[HSE06 + SOC] β-MoGe2 in I4/mmm, electrons: thermopower at 300 K for a doping level of 1e+18 cm⁻³ = 2 uV/K, thermopower at 300 K for a doping level of 1e+19 cm⁻³ = 2 uV/K, thermopower at 300 K for a doping level of 1e+20 cm⁻³ = 0 uV/K, thermopower at 300 K for a doping level of 1e+21 cm⁻³ = -30 uV/K
[HSE06 + SOC] Ca2B2O5 in P21/c, holes: thermopower at 300 K for a doping level of 1e+18 cm⁻³ = 710 uV/K, thermopower at 300 K for a doping level of 1e+19 cm⁻³ = 512 uV/K, thermopower at 300 K for a doping level of 1e+20 cm⁻³ = 314 uV/K, thermopower at 300 K for a doping level of 1e+21 cm⁻³ = 118 uV/K